Simulation summary

LaCu2Sb2O4Se2 [I4/mmm], recoil-free γ-ray resonance absorption by antimony-121; r²SCAN+rVV10; δ(Sb) relative to InSb -6.14 mm/s; Sb quadrupole coupling constant 7.40 mm/s; electric field gradient Vzz at Sb -16.9 ×10²¹ V/m²; EFG asymmetry parameter η at the Sb site 0.00
La4SbAsTe2 [P2/m], recoil-free γ-ray resonance absorption by antimony-121; r²SCAN+rVV10; δ(Sb) relative to InSb 1.19 mm/s; Sb quadrupole coupling constant -0.67 mm/s; electric field gradient Vzz at Sb 1.52 ×10²¹ V/m²; EFG asymmetry parameter η at the Sb site 0.01
Ru2SbTe3 [Pm], recoil-free γ-ray resonance absorption by antimony-121; r2SCAN; δ(Sb) relative to InSb -0.36 mm/s; Sb quadrupole coupling constant -11.40 mm/s; electric field gradient Vzz at Sb 26.0 ×10²¹ V/m²; EFG asymmetry parameter η at the Sb site 0.97
RbK2SbCl6 [R3], recoil-free γ-ray resonance absorption by antimony-121; r²SCAN+rVV10; δ(Sb) relative to InSb -10.53 mm/s; Sb quadrupole coupling constant 0.69 mm/s; electric field gradient Vzz at Sb -1.58 ×10²¹ V/m²; EFG asymmetry parameter η at the Sb site 0.00
HfZr3Sb2 [P-4m2], recoil-free γ-ray resonance absorption by antimony-121; r2SCAN; δ(Sb) relative to InSb 2.48 mm/s; Sb quadrupole coupling constant 0.92 mm/s; electric field gradient Vzz at Sb -2.11 ×10²¹ V/m²; EFG asymmetry parameter η at the Sb site 0.76
FrRbNaSb [P-3m1], recoil-free γ-ray resonance absorption by antimony-121; r²SCAN+rVV10; δ(Sb) relative to InSb 0.86 mm/s; Sb quadrupole coupling constant 0.16 mm/s; electric field gradient Vzz at Sb -0.36 ×10²¹ V/m²; EFG asymmetry parameter η at the Sb site 0.00
SrPdSb [I41md], recoil-free γ-ray resonance absorption by antimony-121; r²SCAN+rVV10; δ(Sb) relative to InSb 1.41 mm/s; Sb quadrupole coupling constant 1.31 mm/s; electric field gradient Vzz at Sb -2.98 ×10²¹ V/m²; EFG asymmetry parameter η at the Sb site 0.66
Sr2Pd6Sb3 [P-62m], recoil-free γ-ray resonance absorption by antimony-121; r2SCAN; δ(Sb) relative to InSb 1.51 mm/s; Sb quadrupole coupling constant 1.85 mm/s; electric field gradient Vzz at Sb -4.21 ×10²¹ V/m²; EFG asymmetry parameter η at the Sb site 0.28
NbSb2 [I4/mcm], recoil-free γ-ray resonance absorption by antimony-121; r2SCAN; δ(Sb) relative to InSb 0.00 mm/s; Sb quadrupole coupling constant 5.51 mm/s; electric field gradient Vzz at Sb -12.6 ×10²¹ V/m²; EFG asymmetry parameter η at the Sb site 0.87
NpSbSe4 [C2/m], 121Sb Mössbauer spectrum; r²SCAN+rVV10; δ(Sb) relative to InSb -4.08 mm/s; Sb quadrupole coupling constant -1.58 mm/s; electric field gradient Vzz at Sb 3.61 ×10²¹ V/m²; EFG asymmetry parameter η at the Sb site 0.77
V4GaC2Sb [P-6m2], recoil-free γ-ray resonance absorption by antimony-121; r2SCAN; δ(Sb) relative to InSb 0.13 mm/s; Sb quadrupole coupling constant 10.95 mm/s; electric field gradient Vzz at Sb -25.0 ×10²¹ V/m²; EFG asymmetry parameter η at the Sb site 0.00
Au4GaSb [P-1], 121Sb Mössbauer spectrum; r2SCAN; δ(Sb) relative to InSb -2.76 mm/s; Sb quadrupole coupling constant 2.48 mm/s; electric field gradient Vzz at Sb -5.65 ×10²¹ V/m²; EFG asymmetry parameter η at the Sb site 0.43
K2SbCl5 [P21/c], recoil-free γ-ray resonance absorption by antimony-121; r²SCAN+rVV10; δ(Sb) relative to InSb -7.72 mm/s; Sb quadrupole coupling constant 6.53 mm/s; electric field gradient Vzz at Sb -14.9 ×10²¹ V/m²; EFG asymmetry parameter η at the Sb site 0.12
KGaSb [Pmmn], recoil-free γ-ray resonance absorption by antimony-121; r²SCAN+rVV10; δ(Sb) relative to InSb 0.00 mm/s; Sb quadrupole coupling constant 6.69 mm/s; electric field gradient Vzz at Sb -15.3 ×10²¹ V/m²; EFG asymmetry parameter η at the Sb site 0.14
Hf4Bi2SbAs [P-3m1], recoil-free γ-ray resonance absorption by antimony-121; r2SCAN; δ(Sb) relative to InSb 2.07 mm/s; Sb quadrupole coupling constant -1.20 mm/s; electric field gradient Vzz at Sb 2.73 ×10²¹ V/m²; EFG asymmetry parameter η at the Sb site 0.00
Fr4TlSbCl12 [P4/mmm], recoil-free γ-ray resonance absorption by antimony-121; r²SCAN+rVV10; δ(Sb) relative to InSb 4.55 mm/s; Sb quadrupole coupling constant 0.37 mm/s; electric field gradient Vzz at Sb -0.83 ×10²¹ V/m²; EFG asymmetry parameter η at the Sb site 0.00
Sc4FeSb [C2/c], recoil-free γ-ray resonance absorption by antimony-121; r2SCAN; δ(Sb) relative to InSb 1.57 mm/s; Sb quadrupole coupling constant -4.81 mm/s; electric field gradient Vzz at Sb 11.0 ×10²¹ V/m²; EFG asymmetry parameter η at the Sb site 0.30
SbO(AsO4) [P212121], recoil-free γ-ray resonance absorption by antimony-121; r2SCAN; δ(Sb) relative to InSb 8.90 mm/s; Sb quadrupole coupling constant -3.30 mm/s; electric field gradient Vzz at Sb 7.52 ×10²¹ V/m²; EFG asymmetry parameter η at the Sb site 0.57
La8Ge3SbTe4 [R-3m], 121Sb Mössbauer spectrum; r²SCAN+rVV10; δ(Sb) relative to InSb 1.13 mm/s; Sb quadrupole coupling constant -1.03 mm/s; electric field gradient Vzz at Sb 2.34 ×10²¹ V/m²; EFG asymmetry parameter η at the Sb site 0.00
AgSbO3 [Fd-3m], recoil-free γ-ray resonance absorption by antimony-121; r2SCAN; δ(Sb) relative to InSb 8.78 mm/s; Sb quadrupole coupling constant 0.36 mm/s; electric field gradient Vzz at Sb -0.83 ×10²¹ V/m²; EFG asymmetry parameter η at the Sb site 0.00
MnSn2SbTe5 [Cmc21], 121Sb Mössbauer spectrum; r²SCAN+rVV10; δ(Sb) relative to InSb -5.06 mm/s; Sb quadrupole coupling constant 6.09 mm/s; electric field gradient Vzz at Sb -13.9 ×10²¹ V/m²; EFG asymmetry parameter η at the Sb site 0.05
Tl3ErSb2S6 [C2/m], recoil-free γ-ray resonance absorption by antimony-121; r²SCAN+rVV10; δ(Sb) relative to InSb -8.55 mm/s; Sb quadrupole coupling constant 0.33 mm/s; electric field gradient Vzz at Sb -0.74 ×10²¹ V/m²; EFG asymmetry parameter η at the Sb site 0.04
C21H30AuF6Sb [R3], 121Sb Mössbauer spectrum; r²SCAN+rVV10; δ(Sb) relative to InSb 9.93 mm/s; Sb quadrupole coupling constant 0.10 mm/s; electric field gradient Vzz at Sb -0.23 ×10²¹ V/m²; EFG asymmetry parameter η at the Sb site 0.00
Ti4AuSbN2 [P-6m2], recoil-free γ-ray resonance absorption by antimony-121; r2SCAN; δ(Sb) relative to InSb 0.06 mm/s; Sb quadrupole coupling constant 9.86 mm/s; electric field gradient Vzz at Sb -22.5 ×10²¹ V/m²; EFG asymmetry parameter η at the Sb site 0.00
MgRuIrSb [F-43m], 121Sb Mössbauer spectrum; r2SCAN; δ(Sb) relative to InSb 3.54 mm/s; Sb quadrupole coupling constant 0.00 mm/s
AgInSbSe4 [Imma], 121Sb Mössbauer spectrum; r²SCAN+rVV10; δ(Sb) relative to InSb -4.21 mm/s; Sb quadrupole coupling constant -0.81 mm/s; electric field gradient Vzz at Sb 1.85 ×10²¹ V/m²; EFG asymmetry parameter η at the Sb site 0.53
ScRh2Sb [P4/mmm], recoil-free γ-ray resonance absorption by antimony-121; r2SCAN; δ(Sb) relative to InSb 1.88 mm/s; Sb quadrupole coupling constant -2.93 mm/s; electric field gradient Vzz at Sb 6.68 ×10²¹ V/m²; EFG asymmetry parameter η at the Sb site 0.00
Ba5Pd2Sb [I4/mcm], recoil-free γ-ray resonance absorption by antimony-121; r2SCAN; δ(Sb) relative to InSb 1.13 mm/s; Sb quadrupole coupling constant -0.59 mm/s; electric field gradient Vzz at Sb 1.35 ×10²¹ V/m²; EFG asymmetry parameter η at the Sb site 0.00
CoSbO4 [Cmmm], recoil-free γ-ray resonance absorption by antimony-121; r2SCAN; δ(Sb) relative to InSb 7.91 mm/s; Sb quadrupole coupling constant 4.18 mm/s; electric field gradient Vzz at Sb -9.54 ×10²¹ V/m²; EFG asymmetry parameter η at the Sb site 0.87
BiPtSbO6 [P-31c], recoil-free γ-ray resonance absorption by antimony-121; r2SCAN; δ(Sb) relative to InSb 6.69 mm/s; Sb quadrupole coupling constant -2.85 mm/s; electric field gradient Vzz at Sb 6.49 ×10²¹ V/m²; EFG asymmetry parameter η at the Sb site 0.00
Ho5Ni2Sb [I4/mcm], 121Sb Mössbauer spectrum; r2SCAN; δ(Sb) relative to InSb 1.81 mm/s; Sb quadrupole coupling constant -0.28 mm/s; electric field gradient Vzz at Sb 0.64 ×10²¹ V/m²; EFG asymmetry parameter η at the Sb site 0.00
Sb2I2F11 [C2], 121Sb Mössbauer spectrum; r²SCAN+rVV10; δ(Sb) relative to InSb 9.55 mm/s; Sb quadrupole coupling constant -8.07 mm/s; electric field gradient Vzz at Sb 18.4 ×10²¹ V/m²; EFG asymmetry parameter η at the Sb site 0.05